- MgLa$_3$Y$_2$ (P4/mmm, tetragonal): r²SCAN (remark: doubtful: it relaxed to a cell whose proportions differ from the given one's by over 8%) mean atomic volume 34 A^3/atom
- CsTlBa2Br6 (R3): PET-OMat-S (machine-learned potential) E$_{form}$ -2.0 eV per atom
- Cu$_2$GeSSe$_2$ (Cmc2$_1$, orthorhombic): B3LYP computed VBM–CBM gap 1.3 eV
- MgZnCd$_2$Te$_4$ (Cm, monoclinic): rSCAN orientationally averaged effective hole mass (harmonic average) 0.265 m0